DFT results

We ran transition-state theory with Eckart tunneling on PW6B95-D3(BJ)//ωB97X-D3(BJ) on gas-phase Ir(acac)(CO)2 + CH3SH → Ir(CH3S)(CO)2 + Hacac (Hacac: acetylacetone (enol), acac: acetylacetonate) (remark: the same calculation in ωB97M-V missed its lab check on rates; in ωB97M-V at 300 °C it's limited by the products' separation, so only an upper bound; part of the path wasn't followed, so the barrier may be higher) and found that its decadic logarithm of the reaction rate constant in cm³ per molecule per second at 100 °C in the high-pressure limit is -21.6, its decadic logarithm of the reaction rate constant in cm³ per molecule per second at 200 °C in the high-pressure limit is -18.8, its decadic logarithm of the reaction rate constant in cm³ per molecule per second at 300 °C in the high-pressure limit is -17.4 and its decadic logarithm of the reaction rate constant in cm³ per molecule per second at 400 °C in the high-pressure limit is -16.7.

We ran optB88-vdW on rev-vdW-DF2 geometries on an ordered monolayer of the phosphonic acid C12H11O3P (R-PO(OH)2 → RPO3H* + H*, R = biphenyl-4-yl, H* on a surface anion) on adsorbate-free wurtzite-structure ZnO(10-10) (3.98 molecules per nm², 2 per cell) (remark: this kind of calculation missed its lab check; such changes were mostly too negative; protons moved, so the layer isn't quite the equation's product) and found that its work function change upon coating (vacuum level shift, no band bending) is -0.56 eV.

When the metathesis reaction RuCl4 + Zn(C2H5)2 → Ru(C2H5)Cl3 + Zn(C2H5)Cl in the gas phase is calculated with ωB97X-D3(BJ), the distance between the newly bonded Zn and Cl atoms in the second product is 2.11 angstrom, the Mayer bond order of the new Zn-Cl bond in the second product is 1.02 and the net charge on Zn in the second product from Hirshfeld population analysis is 0.50 e.

When Si on Al's site near the interface of amorphous Al2O3 on amorphous InGaZn4O7 (5.2 Å into the amorphous Al2O3 from interface 1, at a site bonded to 4 O, Fermi level at the VBM of amorphous InGaZn4O7, against Si and fcc Al) is calculated with HSE (remark: one site in one model; a hybrid's energy for a metal is a doubtful reference; not checked against measurements), the formation energy for a defect charge of +1 is -1.44 eV.

When 2H-WSe2 (P63/mmc) with O on 6.25% of the Se sites (2.0×10²¹ cm⁻³) (bulk layered crystal, periodic array of neutral dopants, at the undoped r2SCAN+rVV10 lattice, no spin-orbit coupling) is calculated with TASK on r2SCAN+rVV10 geometries (remark: not checked against measurements), the doping-induced shift of the lowest sublevel of the split valence band edge is -0.631 eV, the spectral weight of the lowest sublevel of the split valence band edge is 10 %, the energy shift upon doping of the second-lowest component of the split valence band maximum is 0.182 eV and the SW of the 2nd-lowest VBM sublevel is 84 %.

When a hafnium-on-gallium substitution adjacent to an oxygen interstitial (Hf_Ga–O_i) in β-Ga2O3 (C2/m, No. 12) (in its lowest form at each charge) is calculated with HSE (remark: the pair may not be bound; not checked against measurements), the ΔV_rel (q = +2, EF = EV) is 15.7 Å3 and the relaxation volume of the defect with charge +2, electron chemical potential at the CBM is 30.5 Å3.

When F on O's site next to N on O's site in HfO2 (Pca21) (charge +1, spin 1/2, on the O site with 3 Hf at a mean 2.10 Å and the O site with 3 Hf at a mean 2.10 Å, about C1 symmetry, nucleus: Hf with 5 O at 2.03 to 2.20 Å, 1 N at 2.16 Å and 1 F at 2.34 Å, 2.16 Å from the atom with the most spin) is calculated with HSE (remark: the electron may be partly the host's own; the isotropic part lacks core polarization), the ¹⁷⁷Hf HFC principal value Aii (lowest in magnitude) is -15.7 MHz, the ¹⁷⁷Hf HFC principal value Aii (second largest in magnitude) is -16.8 MHz and the ¹⁷⁷Hf principal hyperfine coupling constant (largest in magnitude) is -18.6 MHz.

When an O atom (bonded to 3 Ga; 2.57 Å from the defect) at an O vacancy with one H 3.6 Å away (charge -1; as H on metal; the missing O was bonded to 2 Ga and 1 Zn; the metals nearest to the vacant site are Ga at 1.5 Å, Ga at 1.6 Å, Zn at 2.1 Å, Ga at 3.2 Å and Ga at 3.2 Å) in amorphous Ga-Zn oxide (Ga:Zn = 2:1) is calculated with LAK on r2SCAN geometries (remark: such values missed their lab check; a learned potential made the glass; metals trap two of the electrons; includes a lasting rearrangement of the glass), the electric quadrupole coupling constant C_Q of the O-17 nucleus is 4.81 MHz.

When a t-HfO2 (101) slab in vacuum (P42/nmc, 6 cation layers) (indexed on a 3.6 × 3.6 × 5.2 Å cell, bare, doped with 2 Lu for Hf and 1 O vacancy per 45 Å² cell, dopants in the outermost cation layer) is calculated with r2SCAN+rVV10 (remark: this method missed its lab check; the doped film is only metastable; includes the doped film's leaving its phase with the dopants in the middle), the E_seg(Lu) vs. slab center, negative means segregation is favored is -0.055 eV per Lu.

We ran r2SCAN+rVV10 on the SiH2Cl2 adsorption complex on clean Ni(100) (coverage 1.04 per nm², reacted: split into SiH (on Ni), H (on Ni) and 2 × Cl (on Ni), 1 Si-H and 2 Si-Cl bonds opened) (remark: this method missed its lab check; other products may be lower) and found that its reactive adsorption energy E_ads vs. gas-phase adsorbate (more negative = stronger binding) is -4.68 eV.

When one N2 molecule in amorphous phase of ZrSiO4 (at one cell's bottleneck, in a ring of 2 Zr, 3 Si and 5 O atoms, centred 1.85 Å from the nearest atom of the undisturbed glass, closest contact N to O 2.26 Å) is calculated with transition-state theory on r2SCAN+rVV10 (remark: not checked against measurements; a learned potential made the glass; uncertain by an order of magnitude or more; a real film may be far more permeable), the cell-specific log10 permeability (mol/(m s Pa), dilute gas, T = 25 °C) is -63.0, the cell-specific log10 permeability (mol/(m s Pa), dilute gas, T = 200 °C) is -45.5, the cell-specific log10 permeability (mol/(m s Pa), dilute gas, T = 400 °C) is -36.6 and the cell-specific log10 permeability (mol/(m s Pa), dilute gas, T = 900 °C) is -27.6.

When an O vacancy with added H near the interface of amorphous Al2O3 on bixbyite In2O3(001) (5.2 Å into the amorphous Al2O3 from interface 1) is calculated with r²SCAN (remark: one site in one model; the defect moves or rebonds away from this site; a lower structure may be missing; the passivant doesn't stay bonded at the defect; includes a wider rearrangement of the stack; not checked against measurements), the binding energy (positive if bound) relative to interstitial H 4.9 Å into the amorphous Al2O3 (Fermi level at the VBM of bixbyite In2O3) is 0.59 eV and the binding energy (positive if bound) relative to interstitial H 4.9 Å into the amorphous Al2O3 (Fermi level at the CBM of bixbyite In2O3) is 0.59 eV.